Simulation summary

formula, space group, case, functional, remark, result
O2 adsorbed on Ru(10-15), -, -, rev-vdW-DF2, "this method missed its lab check on binding energies; some starts fell apart, so it may be short-lived", "harmonic ΔG_ads at 200 °C, 10 Pa -1.65 eV; harmonic ΔG_ads at 300 °C, 10 Pa -1.41 eV; harmonic ΔG_ads at 400 °C, 10 Pa -1.17 eV"
gas-phase dissociation MoO(acac)⁺ → Mo(acac)⁺ + O, -, acac: acetylacetonato, ωB97M-V//ωB97X-D3(BJ), not checked against measurements, 0 K dissociation energy 5.98 eV
monoclinic HfO2, P21/c, "interstitial B, net spin 1 μB at charge +2 and 0 μB at charge +1, in a metastable form at charge +2", HISS + one-dimensional multiphonon theory with HSE06 coupling, "one charge is never the lowest (negative U); other routes probably dominate; such values missed their lab check badly, and real capture can be far faster", "electron trapping cross-section at room temperature, direct multiphonon mechanism, trap charge +2 before capture 2.9e-17 cm²"
dissociative electron capture by SiF(NH2) in the gas phase giving SiF + NH2⁻, -, -, r²SCAN-D4//ωB97X-D3(BJ), not checked against measurements, thermodynamic threshold energy at 0 K 3.94 eV
4H-carborundum, P63mc, "hydrogen interstitial next to a hydrogen interstitial (H_i–H_i), net spin 1 μB at charge -1 and 0 μB at charge -2", HSE, one charge is never the lowest (negative U); the pair isn't bound at some charges, (2-/-) double acceptor level above the valence band 1.57 eV; (2-/-) double acceptor level below the conduction band 1.57 eV
pristine NiAl(110), -, "S atom (bonded to 2 Ni and 2 Al of the surface) of reacted SF4 (split into S (on Al and Ni), 2 × F (on Al and Ni) and 2 × F (on Al)), coverage 1.08 per nm²", r²SCAN+rVV10, other products may be lower, S(adsorbate)-Ni(surface) bond distance 2.29 Å; d_min(S_ads–Al_surf) 2.31 Å; largest S(adsorbate)–Al(surface) bond distance 2.42 Å; height h above the top non-H atom of the adsorbate-free slab 1.4 Å
Sr adatom on suspended graphene with a double vacancy in which 4 of the edge carbons are substituted by N, -, where it lands, r²SCAN+rVV10, -, Bader charge of Sr 1.57 e; Hirshfeld moment on Sr 0.00 μB; total magnetisation 0 μB; shortest Sr–N interatomic distance 2.39 Å
Mn_2 supported on non-terminated Ge(100) with a p(2×2) buckled-dimer structure, -, "lowest form found, including any reaction with the surface", HSE06+D3(BJ)//r²SCAN+rVV10, "the same calculation in r2SCAN+rVV10 missed its lab check; it reacts with the surface, and a lower structure may well be missing; its magnetic state differs between methods", binding energy per atom relative to free atoms (positive = bound) 2.34 eV
a 4-atom Sn cluster on monolayer MoS2, -, "lowest form found, unreacted with the surface", GGA-PBEsol, the same calculation in r2SCAN+rVV10 missed its lab check; the program warned about an electronic state, binding energy per atom relative to free atoms (positive = bound) 2.66 eV
"stack of α-In2Se3 (fourfold side up), α-In2Se3 (fourfold side down) and α-In2Se3 (fourfold side down) (bottom to top) in AcBbA CbBaC AbBcA stacking", -, "sites lettered from the bottom, anions in capitals", rev-vdW-DF2, "not checked against measurements; rough, as the gap is nearly or fully closed", "electrostatic potential offset of layer 2 relative to layer 1 (averaged over each layer's atoms, layers labelled from the bottom) 156.3 mV; electrostatic potential offset of layer 3 relative to layer 2 (averaged over each layer's atoms, layers labelled from the bottom) -808.2 mV"
non-crystalline Ga2O3, -, "Ga atom (neighbours O at 1.81, 1.84, 1.85 and 1.91 Å; nearest metal Ga at 3.12 Å; 2.4 Å from the defect) at interstitial H (charge +1; as a hydroxyl; nearest metals Ga at 2.3 Å, Ga at 2.4 Å, Ga at 2.4 Å, Ga at 2.8 Å and Ga at 3.0 Å)", HSE06 on r²SCAN geometries, such values missed their lab check; a learned potential made the glass, C_Q(⁷¹Ga) 15.8 MHz; asymmetry ηQ of the quadrupole coupling tensor 0.65
"SnS2 on ZrS2 (antiparallel heterobilayer, AbC AcB → AbC BaC sliding)", -, "sites lettered from the bottom, anions in capitals, strained to a common lattice", LDA, not checked against measurements, "lattice const. 3.613 Å; change in the electrostatic potential jump, upper minus lower vacuum -109.7 mV; switchable out-of-plane polarization P_2D (half the absolute change in dipole per area) 0.485 pC/m; sliding barrier (out of AbC AcB stacking) 27.30 meV per unit cell; sliding barrier per area (out of AbC AcB stacking) 2.415 meV/Å²; sliding barrier (out of AbC BaC stacking) 5.10 meV per unit cell"
CH⁺ formation from gas-phase CHI (e⁻ + CHI → CH⁺ + I + 2e⁻), -, -, r²SCAN-D4//ωB97X-D3(BJ), a ground state's spin is unsure, thermodynamic threshold energy at 0 K 13.79 eV
clean (0001) facet of α-phase Al2O3, -, "ordered monolayer of the carboxylic acid C3H6O2 (R-COOH → RCOO* + H*, R = ethyl, H* on a surface anion), 3.41 molecules per nm², 2 per cell", r²SCAN+rVV10 on rev-vdW-DF2 geometries, "not checked against measurements; a surface atom has sunk, which raises the work function, and another form may be as low", "ΔE_rxn per molecule (vs uncoated surface + gas, negative if favourable) -2.54 eV"
hexagonal indium mononitride, P63mc, "Al_In at the (0001) I2 stacking fault, charge 0", PBEsol on r²SCAN geometries, not checked against measurements, segregation energy at the site closest to the fault plane (negative = bound) 0.024 eV; segregation energy at the lowest-energy site near the fault (negative = bound) 0.001 eV
isolated neutral C–V diatomic system, -, "lowest electronic state found, relative to the separate atoms", scalar-relativistic PBE0, not checked against measurements, V(r = 0.8 Å) 55.62 eV; V(r = 0.9 Å) 29.88 eV; V(r = 1 Å) 14.89 eV; V(r = 1.1 Å) 6.360 eV; V(r = 1.2 Å) 1.445 eV; V(r = 1.3 Å) -1.348 eV
amorphous In-Ga-Zn-O (In:Ga:Zn = 1:3:2), -, "Ga atom (with a share of the trapped electrons; neighbours O at 1.83, 1.88 and 1.95 Å; nearest metal Ga at 2.87 Å; 1.61 Å from the defect) at an O vacancy (charge 0; the missing O was bonded to 2 Ga and 1 Zn; nearest metals Ga at 1.6 Å, Ga at 1.7 Å, Zn at 1.8 Å, Ga at 3.7 Å and Zn at 3.9 Å)", r²SCAN ΔSCF, not checked against measurements; a learned potential made the glass, Ga 2p core-level binding energy shift relative to the Ga average in the defect-free film -0.41 eV
the reaction SiH2Br2* → SiHBr2* + H* on Mo(111), -, -, RPBE//rev-vdW-DF2, not checked against measurements, reaction energy with each species adsorbed separately -2.23 eV
pristine TiN(100), -, "reaction MoO2Cl2 → MoO2Cl* + Cl* at a full inhibitor layer of benzenethiol (bound by PhSH → C6H5S* + ½ H2; 2.8 per nm²), 1.78 nm² cell", r²SCAN+rVV10, "not checked against measurements; the inhibitors move aside, over an unknown barrier", reaction energy from the separated reactants to the adsorbed products -2.56 eV
dissociative electron capture by AlCl2(NCO) in the gas phase giving AlCl2 + NCO⁻, -, -, PBE0-D3(BJ)//ωB97X-D3(BJ), not checked against measurements, thermodynamic threshold energy at 0 K 1.61 eV
SiHCH3 adsorbed on Si-terminated IrSi(011) (axes b < a < c), -, -, rev-vdW-DF2, -, "d_min(Si–Ir), adsorbate Si to surface Ir 2.38 Å; adsorbate C–H bond length 1.10 Å; adsorbate C–Si bond length 1.88 Å; adsorbate Si–H bond length 1.51 Å"
[ZrCl3(OH)2(H2O)]⁻ anion in water, -, "octahedral, singlet", ωB97M-V/SMD//B3LYP-D4 with 12 explicit outer waters, -, total charge on the outer waters from IAO population analysis -0.05 e
hydroxylated α-cristobalite SiO2(101) with 4.9 single silanols per nm², -, "reaction O-SiPh(OMe)2* + H2O → O-SiPh(OH)(OMe)* + MeOH (co-reactant's ligand exchange; following O-H* + SiPh(OMe)3 → O-SiPh(OMe)2* + MeOH; the grafted Si is bonded to one O of the surface), 1.63 nm² cell", ωB97M-V//r²SCAN+rVV10, not checked against measurements, "adsorption energy before reaction (negative if bound) -0.75 eV; energy of the separated products relative to the separated reactants 0.11 eV; energy change from the separated reactants to the separated products, at the energetically preferred site found -0.03 eV; reaction energy from separated reactants to adsorbed products, before desorption -0.61 eV; desorption energy of the gas-phase product 0.72 eV"
bare (111)-oriented copper surface, -, "Al atom (in Al2Cl5; bonded to 3 Cl, and to 3 Cu of the surface; one of 2 alike) of reacted Al2Cl6 (split into Al2Cl5 (on Cu) and Cl (on Cu)), coverage 1.14 per nm²", PBEsol ΔSCF on r²SCAN+rVV10 geometries, not checked against measurements; other products may be lower, shift in Al 2p3/2 core ionisation energy (binding energy plus adsorbate-free surface work function) relative to aluminum attached to 4 Cl in Al2Cl6 gas -3.42 eV